surface step RuF* + H* → Ru* + HF* on the Ru(0001) surface
functional: r²SCAN+rVV10//rev-vdW-DF2
remark: this method puts whole depositions too far uphill
ΔE_rxn (species adsorbed separately): 1.60 eV